DFT results

formula & symmetry & experimental value & theory & formation enthalpy [eV per atom] \\
\hline
trigonal cesium scandium tungsten oxide (CsScW2O8) & P-3m1 & - & r²SCAN & -2.71 \\
hexagonal Zn2Pr4P2O5 & P6_3mc & - & r²SCAN & -2.56 \\
orthorhombic Pu-Al compound PuAl4 & Imma & formation enthalpy = -181 kJ/mol & r²SCAN & -0.32 \\
hexagonal Hf5Ge3Si & P6_3/mcm & - & BEEF-vdW & -0.66 \\
cubic Pr-Pt compound PrPt3 & Pm-3m & - & r²SCAN & -0.87 \\
LiSbO3 & Pnna & - & r²SCAN & -1.85 \\
ZrSi2 & Cmcm & formation enthalpy = -159 kJ/mol, or -0.549 eV/atom (C49, 298 K) & r2SCAN+rVV10 & -0.68 \\
CsBiO2 & C2/c & - & r²SCAN & -1.45 \\
monoclinic barium aluminum fluoride (BaAlF5) & P2_1 & - & r²SCAN & -4.06 \\
rhombohedral ScHF & R-3m & - & vdW-DF-cx & -2.10 \\
cubic Nb-Cd compound NbCd3 & Pm-3m & - & r²SCAN & 0.10 \\
orthorhombic cesium calcium arsenide (CsCaAs) & Pnma & - & r2SCAN+rVV10 & -1.00 \\